## monoclinic Rb₂Cd₂Po₂S (No. 12)
r2SCAN+rVV10 results
E_f: -0.86 eV/atom